Computed values

According to r²SCAN, Pd₃Au (Imm2) has a plasma energy of 5.18 eV, a √⟨v_F²⟩ of 4.02 ×10⁵ m/s, a ρ·λ of 9.01 ×10⁻¹⁶ Ω m², a plasma frequency along the direction where it is lowest of 4.69 eV, a maximum Drude plasma frequency of 5.69 eV and a resistivity–mean free path product along the best axis of 7.40 ×10⁻¹⁶ Ω m².
According to r²SCAN, AgGe₁₃Si₁₇P (Pm) has a plasma energy of 0.98 eV, a √⟨v_F²⟩ of 2.45 ×10⁵ m/s, a ρ·λ of 147 ×10⁻¹⁶ Ω m², a plasma frequency along the direction where it is lowest of 0.42 eV, a maximum Drude plasma frequency of 1.39 eV and a resistivity–mean free path product along the best axis of 94.4 ×10⁻¹⁶ Ω m².
According to r²SCAN, Co₅Zn (C2/m) has a plasma energy of 6.12 eV, a √⟨v_F²⟩ of 5.20 ×10⁵ m/s, a ρ·λ of 9.49 ×10⁻¹⁶ Ω m², a plasma frequency along the direction where it is lowest of 5.96 eV, a maximum Drude plasma frequency of 6.33 eV and a resistivity–mean free path product along the best axis of 7.96 ×10⁻¹⁶ Ω m².
According to r²SCAN, Ca₂Au₄Zn₃Ge (P4̄m2) has a plasma energy of 4.68 eV, a √⟨v_F²⟩ of 6.72 ×10⁵ m/s, a ρ·λ of 16.3 ×10⁻¹⁶ Ω m², a plasma frequency along the direction where it is lowest of 3.44 eV, a maximum Drude plasma frequency of 5.19 eV and a resistivity–mean free path product along the best axis of 13.2 ×10⁻¹⁶ Ω m².
According to r²SCAN, MgAu8Sn2 (Immm) has a plasma energy of 5.55 eV, a √⟨v_F²⟩ of 8.89 ×10⁵ m/s, a ρ·λ of 15.0 ×10⁻¹⁶ Ω m², a plasma frequency along the direction where it is lowest of 5.06 eV, a maximum Drude plasma frequency of 6.12 eV and a resistivity–mean free path product along the best axis of 12.8 ×10⁻¹⁶ Ω m².
At the r²SCAN level, MgRuAl (I4mm) shows a plasma energy of 4.48 eV, a √⟨v_F²⟩ of 5.77 ×10⁵ m/s, a ρ·λ of 14.3 ×10⁻¹⁶ Ω m², a plasma frequency along the direction where it is lowest of 4.23 eV, a maximum Drude plasma frequency of 4.93 eV and a resistivity–mean free path product along the best axis of 12.2 ×10⁻¹⁶ Ω m².
At the r²SCAN level, La11Zn4Al9 (Cmmm) shows a plasma energy of 2.15 eV, a √⟨v_F²⟩ of 2.83 ×10⁵ m/s, a ρ·λ of 33.0 ×10⁻¹⁶ Ω m², a plasma frequency along the direction where it is lowest of 1.51 eV, a maximum Drude plasma frequency of 2.87 eV and a resistivity–mean free path product along the best axis of 18.2 ×10⁻¹⁶ Ω m².
According to r²SCAN, Nb₁₂RuAu₃ (Pmmm) has a plasma energy of 2.54 eV, a √⟨v_F²⟩ of 1.93 ×10⁵ m/s, a ρ·λ of 16.8 ×10⁻¹⁶ Ω m², a plasma frequency along the direction where it is lowest of 2.45 eV, a maximum Drude plasma frequency of 2.67 eV and a resistivity–mean free path product along the best axis of 16.1 ×10⁻¹⁶ Ω m².